Computed values

model SiOCH: methylated a-SiO₂, 2.8 Si-CH₃ nm⁻², 1.4 OH nm⁻², reaction Ru(tmm)(CO)3 → Ru(tmm)(CO)2* + CO (Ru(tmm)(CO)3 = tricarbonyl(trimethylenemethane)ruthenium) at a full inhibitor layer of 1,3-dimethylimidazol-2-ylidene (bound by IMe + H* → C5H9N2*; 0.7 per nm²), 1.45 nm² cell, gas at 10 Pa
functional: transition-state theory on rev-vdW-DF2//r²SCAN+rVV10
remark: not checked against measurements; one patch of a glass that a learned potential made; the slab may have a lower form; with estimated vibrations
Arrhenius activation energy of the gaseous product's desorption step, 250 °C: 0.15 eV
log10 k in s⁻¹ for the product desorption step at 250 °C: 12.5

gaseous ZrCpCl3⁻, doublet, anion of: trichloro(cyclopentadienyl)zirconium
functional: ωB97X-D3(BJ)
zero-point energy: 2.369 eV

amorphous indium gallium zinc oxide with an atomic ratio of In:Ga:Zn = 5:1:3, O atom (neighbours Zn at 1.91 Å (which has 4 O), In at 2.07 Å (5 O), In at 2.18 Å (6 O); 2.35 Å from the defect) at an O vacancy holding one H (charge +1; as H on metal; the missing O was bonded to 2 In, 1 Ga and 1 Zn; nearest metals In at 2.0 Å, In at 2.2 Å, Zn at 2.5 Å, Ga at 2.8 Å and Zn at 3.6 Å)
functional: HSE06 ΔSCF on r²SCAN geometries
remark: not checked against measurements; a learned potential made the glass; the structure isn't a minimum in HSE06; without the cell's charged background, about 0.2 eV higher per unit of positive charge
O 1s core-level shift (CLS) from the mean O binding energy in the pristine film: -0.46 eV

monoclinic (P21/c) HfO2 with Si on 6.25% of the cation sites and uncompensated vacancies on 3.12% of the O sites, stress-free, one quasi-random Hf30Si2O62 cell
functional: DFT-HSE06
remark: not checked against measurements
mean strain-clamped static permittivity, electronic plus ionic: 16.7
⟨ε_∞⟩: 4.36
smallest principal component of the clamped static dielectric tensor: 14.7
intermediate principal static dielectric constant at constant strain: 16.7
largest eigenvalue of the static dielectric tensor at fixed strain: 18.8